DFT results

[r2SCAN] HfZr3O8 (Amm2), -3% biaxial strain in the (001) plane, other dimensions held: mean distance to the nearest neighbour = 2.043 Å, shortest distance from Zr to its first shell of neighbours = 2.047 Å, longest distance from Zr to its first shell of neighbours = 2.052 Å
[PBEsol] Ga2NP (Cm, no. 8), [001] axis strained by +1.5%, remaining dimensions unchanged: mean distance to the nearest neighbour = 2.081 Å, shortest distance from P to its first shell of neighbours = 2.259 Å, longest distance from P to its first shell of neighbours = 2.375 Å
[PBEsol] V6CN2 (P312, no. 149), at the lattice parameters of Ta6CN2: mean distance to the nearest neighbour = 2.114 Å, mean distance from the V site to its 3 nearest neighbours = 2.134 Å
[LDA] HfZrSi2O8 (I-4m2, no. 119), +3% biaxial (001) strain at constant perpendicular cell length: mean distance to the nearest neighbour = 1.728 Å, shortest distance from Zr to its first shell of neighbours = 2.185 Å, longest distance from Zr to its first shell of neighbours = 2.248 Å
[PBE] Tl3AsSe2S (Cm), +1.6% uniaxial strain along [001], other dimensions held: mean distance to the nearest neighbour = 2.639 Å, shortest distance from Tl to its first shell of neighbours = 2.998 Å, longest distance from Tl to its first shell of neighbours = 3.562 Å
[PBE] Ta4SeTe, 2D slab, uniaxially strained in-plane by +1.5%, normal to a shortest lattice vector: mean distance to the nearest neighbour = 2.823 Å, height between the outermost atoms = 7.510 Å, shortest distance from Se to its first shell of neighbours = 2.722 Å, longest distance from Se to its first shell of neighbours = 2.840 Å, transverse strain in the plane = -0.527 %
[PBE] L10 PtPd, +1.5% biaxial (001) strain at constant perpendicular cell length: mean distance to the nearest neighbour = 2.812 Å, shortest distance from Pt to its first shell of neighbours = 2.812 Å, longest distance from Pt to its first shell of neighbours = 2.835 Å
[PBE+D3(BJ)] PbCdSSe (P3m1), on the lattice of PbZnSSe: mean distance to the nearest neighbour = 2.628 Å, mean distance from the Cd site to its first shell of neighbours = 2.480 Å
[PBE] BaMgS2 (R-3m, no. 166), at the lattice parameters of SrMgS2: mean distance to the nearest neighbour = 2.741 Å, mean distance from the Ba site to its 6 nearest neighbours = 3.029 Å
[PBEsol] Ba2LaNbO6 (C2/m), -3.6% biaxial strain in the (001) plane, other dimensions held: mean distance to the nearest neighbour = 2.129 Å, shortest distance from Ba to its first shell of neighbours = 2.589 Å, longest distance from Ba to its first shell of neighbours = 2.678 Å
[PBE] Sn2Si3 (Imm2), +0.75% shear strain between [100] and [001]: mean distance to the nearest neighbour = 2.533 Å, shortest distance from Sn to its first shell of neighbours = 2.596 Å, longest distance from Sn to its first shell of neighbours = 2.799 Å
[PBE] InAlPSb (R3m, no. 160), at the lattice parameters of InAlAsSb: mean distance to the nearest neighbour = 2.748 Å, mean distance from the P site to its 6 nearest neighbours = 2.729 Å